Computed values

Crystal; Symmetry; System; Method; Result
MgCaC2N4; No. 10; -; r2SCANh; theoretical E_gap 4.84 eV
PbSr2; No. 225; -; DFT (r2SCAN); "elastic stiffness coefficient c44 13.85 GPa; Hill-averaged Poisson ratio 0.229; longitudinal acoustic velocity (polycrystalline average) 3.128 km/s; speed of sound (shear waves, polycrystal) 1.854 km/s; Debye characteristic temperature from elastic data 173.6 K"
ZnCuCdAu; No. 216; -; hybrid DFT (HSE06); "density of states within about 0.2 eV of the Fermi energy 0.212 states/eV per atom; average electron speed at the Fermi level 16.11 10⁵ m/s"
Al3Fe2Mn; No. 123; at 4 GPa; WC; net spin moment 0.54 μB/atom